Computed values

Experiment gives unstrained MgO (NaCl type, Fm-3m) an electronic permittivity of 2.95 (infrared reflectivity oscillator fit). Experiment gives unstrained MgO (periclase, Fm-3m) a refractive index of 1.74 (visible light). Within LDA, B1 magnesium oxide (-1.6% uniaxial deformation along [111]) is found to have a minimum optical phonon frequency ω_min at the Γ point (imaginary modes negative) of 423.0 1/cm, an average high-frequency dielectric constant of 3.087, a direction-averaged n(0) of 1.757 and an optical anisotropy Δn (ne − no) of -0.009.